First-principles data

HSE06-D3(BJ)//r²SCAN+rVV10 run on otherwise clean 2×2 reconstruction of the GaAs(111)A face, reaction AsH3(g) + Cl* → AsH2* + HCl(g) (exchange with a surface group; the molecule's H atom bonds to the surface group's Cl atom, and the rest of the molecule stays on the surface) at a surface Ga atom, a neighbouring As bears H, 1.66 nm² cell (remark: not checked against measurements) finished: transition-state energy relative to the adsorbed state = 1.32 eV, apparent activation energy (TS relative to the separated reactants) = 0.61 eV, reverse barrier from the adsorbed products = 0.22 eV, Ea,overall incl. desorption (largest energy increase from any state to a later one) = 1.59 eV